Compound & Space group & Case & measured & Functional & Remark & Result \\
\hline
wurtzite GaN & P63mc & (10-10) surface, 11.2 Å film & GaN (P63mc): ionisation energy 7.5 eV (p-type; sum of electron affinity and band gap) & revPBE & - & E$_{vac}$ − E$_{VBM}$ 5.41 eV \\
InAlNSb & P3m1 & - & - & PET-OMAD-S (machine-learned potential) & - & cell volume per atom 21.4 Å³/atom \\
Lu$_{2}$Pd$_{2}$In & P4/mbm & Cu substituting for Pd, 25% Cu & - & GGA-PBEsol & - & cell length a 7.522 Å; lattice constant c 3.554 Å; average of the 9 shortest interatomic distances from the doping site 2.846 Å; change in cell volume per atom -1.213 % \\
Ga$_{3}$Te$_{2}$Se & Cm & - & - & r2SCAN+D3(BJ) & - & effective mass of electrons 0.24 m0 \\
GaSb & - & (110) film, about 9 Å thick, with Bi for the outermost Sb & - & PBEsol+D3 & - & calculated E$_{g}$^dir 0.844 eV \\
(110) SrCaPCl surface & P4/mmm & 15.2 Å film & - & GGA-PBEsol & - & electron affinity (EA) 2.85 eV \\
CrNiTe$_{2}$ & - & (11-20)-oriented film, about 8 Å thick & - & GGA-PBE & - & D(E) averaged from about 0.2 eV below to about 0.2 eV above E$_{F}$ 0.753 states/eV per atom; near-E$_{F}$ spin polarization 28.40 %; maximum site-projected spin moment 3.027 μB \\
MnP-type WP & - & - & - & SevenNet-l3i5 (machine-learned potential) & - & ΔH$_{f}$ -0.41 eV/atom \\
MnPtSb & F-43m & (110) surface, 11.0 Å film & - & GGA-PBE & - & nearest-neighbor distance averaged over all atoms 2.641 Å; z$_{max}$ − z$_{min}$ of the slab's atomic positions 9.195 Å; smallest interatomic separation 2.536 Å \\
Rb$_{2}$SnClI$_{5}$ & I4mm & - & - & GGA-PBEsol & - & cell volume per atom 40.4 Å³/atom \\
calcite-type InBO$_{3}$ & - & - & - & GGA-PBE & - & ΔH$_{f}$ -2.05 eV/atom \\
(001) beta-tin Si surface & I4$_{1}$/amd & 12.4 Å film & - & SCC-DFTB (tight binding) & - & D(E) averaged from about 0.2 eV below to about 0.2 eV above E$_{F}$ 0.452 states/eV per atom \\
HfZrSe$_{2}$Te$_{2}$ & C2/m & - & - & PET-MAD-S 1.6 (machine-learned potential) & doubtful: it includes the strain energy of another functional's geometry & ΔH$_{f}$ -1.27 eV/atom \\
(010) InAlB$_{2}$Sb$_{4}$ surface & Cm & 4.0 Å film & - & r2SCAN meta-GGA & doubtful: it includes the strain energy of another functional's geometry & surface energy σ 0.34 J m⁻² \\
WMoSe$_{2}$Te$_{2}$ & P3m1 & - & - & HSE06 hybrid DFT & - & calculated largest gap near E$_{F}$ 1.049 eV; calculated gap between the highest occupied and lowest unoccupied levels 1.049 eV \\
(11-20) ordered Mg$_{0.25}$Zn$_{0.75}$O surface & R3m & 4.8 Å film & - & HSEsol & - & electron affinity (EA) 3.34 eV \\
ZrTiSi2 & Pmc21 & neutral Ti-on-Zr antisite, 32-atom cell, from the pure elements & - & GGA-PBEsol & - & ΔE$_{f}$ 0.33 eV \\
β-Si$_{3}$N$_{4}$ & - & neutral Si vacancy, 42-atom cell, Si-rich & - & MACE-MPA-0 (machine-learned potential) & - & ΔE$_{f}$ 11.42 eV \\
ordered W$_{0.75}$Mo$_{0.25}$ & Cmmm & - & - & PET-MAD-S 1.6 (machine-learned potential) & - & ΔH$_{f}$ 0.00 eV/atom \\
cubic Nb$_{3}$Sn & - & As substituting for Sn, 25% As & - & DFT-LDA & doubtful & D(E) averaged from about 0.4 eV below to about 0.4 eV above E$_{F}$ 0.904 states/eV per atom \\
MnAu2 & I4/mmm & (110) surface, 11.8 Å film & - & GGA-PBEsol & - & nearest-neighbor distance averaged over all atoms 2.737 Å; z$_{max}$ − z$_{min}$ of the slab's atomic positions 9.488 Å; smallest interatomic separation 2.730 Å \\
(10-10) AuCuSn$_{2}$ surface & P-3m1 & 7.3 Å film & - & GGA-PBEsol & - & WF 4.25 eV \\
cubic LuCu$_{5}$ & - & Fe substituting for Cu (16-fold site), 1 in 20 & - & r2SCAN meta-GGA & - & D(E) averaged from about 0.4 eV below to about 0.4 eV above E$_{F}$ 0.618 states/eV per atom; near-E$_{F}$ spin polarization -23.68 %; net magnetic moment of the simulation cell (spin only) 3.14 μB; maximum site-projected spin moment 3.249 μB \\
YNb$_{6}$Sn$_{6}$ & P6/mmm & Al substituting for Sn (site 2 of 3), 16.7% Al & - & DFT-LDA & - & D(E) averaged from about 0.4 eV below to about 0.4 eV above E$_{F}$ 0.506 states/eV per atom \\